Calculated properties

Task: estimate the r²SCAN result for AlAu6Ba2Ge [#71].
Answer: imaginary part of the dielectric constant due to interband transitions at 3 eV 9.7 and imaginary part of the dielectric constant due to interband transitions at 5 eV 5.1

Q: What does r²SCAN give for Pt7Pd2CaSr2 [#166]?
A: The imaginary part of the dielectric constant due to interband transitions at 0.5 eV is 67, the imaginary part of the dielectric constant due to interband transitions at 0.75 eV is 51, the imaginary part of the dielectric constant due to interband transitions at 1 eV is 47, the imaginary part of the dielectric constant due to interband transitions at 1.25 eV is 30, the imaginary part of the dielectric constant due to interband transitions at 1.5 eV is 36 and the imaginary part of the dielectric constant due to interband transitions at 2 eV is 21.

Q: What does r²SCAN give for PtMn2Ta [#123]?
A: The imaginary part of the dielectric constant due to interband transitions at 0.5 eV is 28, the imaginary part of the dielectric constant due to interband transitions at 0.75 eV is 32, the imaginary part of the dielectric constant due to interband transitions at 1 eV is 28, the imaginary part of the dielectric constant due to interband transitions at 1.25 eV is 32, the imaginary part of the dielectric constant due to interband transitions at 1.5 eV is 31 and the imaginary part of the dielectric constant due to interband transitions at 2 eV is 32.

Q: What does r²SCAN give for FeCrVNb [#216]?
A: The imaginary part of the dielectric constant due to interband transitions at 3 eV is 22 and the imaginary part of the dielectric constant due to interband transitions at 5 eV is 14.

Task: estimate the r²SCAN result for SnMgBa [#129].
Answer: imaginary part of the dielectric constant due to interband transitions at 3 eV 18 and imaginary part of the dielectric constant due to interband transitions at 5 eV 4.5

Q: What does r²SCAN give for Y2ScZrN4 [P2/m]?
A: The imaginary part of the dielectric constant due to interband transitions at 3 eV is 3.8 and the imaginary part of the dielectric constant due to interband transitions at 5 eV is 4.2.

Task: estimate the r²SCAN result for RuTi4Hf [#12].
Answer: imaginary part of the dielectric constant due to interband transitions at 3 eV 20 and imaginary part of the dielectric constant due to interband transitions at 5 eV 11

Task: estimate the r²SCAN result for La4Al3O10 [I4/mmm].
Answer: imaginary part of the dielectric constant due to interband transitions at 0.5 eV 0.02, imaginary part of the dielectric constant due to interband transitions at 0.75 eV 0.67, imaginary part of the dielectric constant due to interband transitions at 1 eV 1.6, imaginary part of the dielectric constant due to interband transitions at 1.25 eV 2.7, imaginary part of the dielectric constant due to interband transitions at 1.5 eV 3.5 and imaginary part of the dielectric constant due to interband transitions at 2 eV 1.6

Q: What does r²SCAN give for Ti2AuIn [P4/mmm]?
A: The imaginary part of the dielectric constant due to interband transitions at 3 eV is 11 and the imaginary part of the dielectric constant due to interband transitions at 5 eV is 16.

Q: What does r²SCAN give for GaFe4Ti5 [#123]?
A: The imaginary part of the dielectric constant due to interband transitions at 0.5 eV is 58, the imaginary part of the dielectric constant due to interband transitions at 0.75 eV is 40, the imaginary part of the dielectric constant due to interband transitions at 1 eV is 32, the imaginary part of the dielectric constant due to interband transitions at 1.25 eV is 31, the imaginary part of the dielectric constant due to interband transitions at 1.5 eV is 25 and the imaginary part of the dielectric constant due to interband transitions at 2 eV is 21.

Task: estimate the r²SCAN result for Ba2ZnPtO6 [Fm-3m].
Answer: imaginary part of the dielectric constant due to interband transitions at 0.5 eV 3.4, imaginary part of the dielectric constant due to interband transitions at 0.75 eV 7.1, imaginary part of the dielectric constant due to interband transitions at 1 eV 4.4, imaginary part of the dielectric constant due to interband transitions at 1.25 eV 3.1, imaginary part of the dielectric constant due to interband transitions at 1.5 eV 5.0 and imaginary part of the dielectric constant due to interband transitions at 2 eV 3.5

Task: estimate the r²SCAN result for Al9Ag2Y3 [#71].
Answer: imaginary part of the dielectric constant due to interband transitions at 3 eV 20 and imaginary part of the dielectric constant due to interband transitions at 5 eV 6.5

Task: estimate the r²SCAN result for Zr3Ti4 [P63/m].
Answer: imaginary part of the dielectric constant due to interband transitions at 0.5 eV 68, imaginary part of the dielectric constant due to interband transitions at 0.75 eV 65, imaginary part of the dielectric constant due to interband transitions at 1 eV 52, imaginary part of the dielectric constant due to interband transitions at 1.25 eV 43, imaginary part of the dielectric constant due to interband transitions at 1.5 eV 34 and imaginary part of the dielectric constant due to interband transitions at 2 eV 28

Task: estimate the r²SCAN result for Sn2Pd6Sc [#12].
Answer: imaginary part of the dielectric constant due to interband transitions at 0.5 eV 70, imaginary part of the dielectric constant due to interband transitions at 0.75 eV 54, imaginary part of the dielectric constant due to interband transitions at 1 eV 38, imaginary part of the dielectric constant due to interband transitions at 1.25 eV 27, imaginary part of the dielectric constant due to interband transitions at 1.5 eV 26 and imaginary part of the dielectric constant due to interband transitions at 2 eV 14

Task: estimate the r²SCAN result for TaTi5C3 [#12].
Answer: imaginary part of the dielectric constant due to interband transitions at 0.5 eV 23, imaginary part of the dielectric constant due to interband transitions at 0.75 eV 21, imaginary part of the dielectric constant due to interband transitions at 1 eV 22, imaginary part of the dielectric constant due to interband transitions at 1.25 eV 21, imaginary part of the dielectric constant due to interband transitions at 1.5 eV 18 and imaginary part of the dielectric constant due to interband transitions at 2 eV 15

Q: What does r²SCAN+rVV10 give for AgSbTeSe [#8]?
A: The imaginary part of the dielectric constant due to interband transitions at 3 eV is 8.0 and the imaginary part of the dielectric constant due to interband transitions at 5 eV is 7.8.

Q: What does r²SCAN give for Sn2Rh2La [#139]?
A: The imaginary part of the dielectric constant due to interband transitions at 3 eV is 9.4 and the imaginary part of the dielectric constant due to interband transitions at 5 eV is 7.7.

Q: What does r²SCAN give for Pt6Ba2GeB [#166]?
A: The imaginary part of the dielectric constant due to interband transitions at 0.5 eV is 68, the imaginary part of the dielectric constant due to interband transitions at 0.75 eV is 38, the imaginary part of the dielectric constant due to interband transitions at 1 eV is 33, the imaginary part of the dielectric constant due to interband transitions at 1.25 eV is 32, the imaginary part of the dielectric constant due to interband transitions at 1.5 eV is 25 and the imaginary part of the dielectric constant due to interband transitions at 2 eV is 17.

Task: estimate the r²SCAN result for Ga16Co3Dy4 [#123].
Answer: imaginary part of the dielectric constant due to interband transitions at 3 eV 24 and imaginary part of the dielectric constant due to interband transitions at 5 eV 8.7

Task: estimate the r²SCAN result for Al4Zn2Sr [#65].
Answer: imaginary part of the dielectric constant due to interband transitions at 3 eV 15 and imaginary part of the dielectric constant due to interband transitions at 5 eV 2.5

Q: What does r²SCAN give for HgPd2Ca2 [#71]?
A: The imaginary part of the dielectric constant due to interband transitions at 0.5 eV is 30, the imaginary part of the dielectric constant due to interband transitions at 0.75 eV is 22, the imaginary part of the dielectric constant due to interband transitions at 1 eV is 17, the imaginary part of the dielectric constant due to interband transitions at 1.25 eV is 16, the imaginary part of the dielectric constant due to interband transitions at 1.5 eV is 9.4 and the imaginary part of the dielectric constant due to interband transitions at 2 eV is 10.

Q: What does r²SCAN give for In5CuPd6 [#71]?
A: The imaginary part of the dielectric constant due to interband transitions at 0.5 eV is 50, the imaginary part of the dielectric constant due to interband transitions at 0.75 eV is 18, the imaginary part of the dielectric constant due to interband transitions at 1 eV is 7.5, the imaginary part of the dielectric constant due to interband transitions at 1.25 eV is 4.0, the imaginary part of the dielectric constant due to interband transitions at 1.5 eV is 2.7 and the imaginary part of the dielectric constant due to interband transitions at 2 eV is 4.6.

Task: estimate the r²SCAN result for InHf2 [#139].
Answer: imaginary part of the dielectric constant due to interband transitions at 0.5 eV 16, imaginary part of the dielectric constant due to interband transitions at 0.75 eV 17, imaginary part of the dielectric constant due to interband transitions at 1 eV 18, imaginary part of the dielectric constant due to interband transitions at 1.25 eV 22, imaginary part of the dielectric constant due to interband transitions at 1.5 eV 22 and imaginary part of the dielectric constant due to interband transitions at 2 eV 25

Task: estimate the r²SCAN result for Zr5NiSn3 [P63/mcm].
Answer: imaginary part of the dielectric constant due to interband transitions at 3 eV 14 and imaginary part of the dielectric constant due to interband transitions at 5 eV 11

Q: What does r²SCAN give for Ga2InMgBa [#119]?
A: The imaginary part of the dielectric constant due to interband transitions at 3 eV is 16 and the imaginary part of the dielectric constant due to interband transitions at 5 eV is 5.0.

Task: estimate the r²SCAN result for Au6LaCa5 [#65].
Answer: imaginary part of the dielectric constant due to interband transitions at 3 eV 8.2 and imaginary part of the dielectric constant due to interband transitions at 5 eV 6.1

Task: estimate the r²SCAN result for Rh2AgS4 [#227].
Answer: imaginary part of the dielectric constant due to interband transitions at 0.5 eV 15, imaginary part of the dielectric constant due to interband transitions at 0.75 eV 7.6, imaginary part of the dielectric constant due to interband transitions at 1 eV 4.3, imaginary part of the dielectric constant due to interband transitions at 1.25 eV 3.9, imaginary part of the dielectric constant due to interband transitions at 1.5 eV 9.9 and imaginary part of the dielectric constant due to interband transitions at 2 eV 9.6

Task: estimate the r²SCAN result for Sn2Cu2Pr [#129].
Answer: imaginary part of the dielectric constant due to interband transitions at 3 eV 14 and imaginary part of the dielectric constant due to interband transitions at 5 eV 8.0

Task: estimate the r²SCAN result for ZnAuMg2Sr [#107].
Answer: imaginary part of the dielectric constant due to interband transitions at 0.5 eV 63, imaginary part of the dielectric constant due to interband transitions at 0.75 eV 45, imaginary part of the dielectric constant due to interband transitions at 1 eV 24, imaginary part of the dielectric constant due to interband transitions at 1.25 eV 17, imaginary part of the dielectric constant due to interband transitions at 1.5 eV 16 and imaginary part of the dielectric constant due to interband transitions at 2 eV 9.9

Q: What does r²SCAN give for BiPd2Zr2 [#127]?
A: The imaginary part of the dielectric constant due to interband transitions at 3 eV is 16 and the imaginary part of the dielectric constant due to interband transitions at 5 eV is 8.5.

Q: What does r²SCAN give for Zn2Cu3Ni3B [#189]?
A: The imaginary part of the dielectric constant due to interband transitions at 0.5 eV is 56, the imaginary part of the dielectric constant due to interband transitions at 0.75 eV is 18, the imaginary part of the dielectric constant due to interband transitions at 1 eV is 15, the imaginary part of the dielectric constant due to interband transitions at 1.25 eV is 15, the imaginary part of the dielectric constant due to interband transitions at 1.5 eV is 18 and the imaginary part of the dielectric constant due to interband transitions at 2 eV is 26.

Task: estimate the r²SCAN result for CoNi9Zn2 [P4/mmm].
Answer: imaginary part of the dielectric constant due to interband transitions at 3 eV 10 and imaginary part of the dielectric constant due to interband transitions at 5 eV 5.5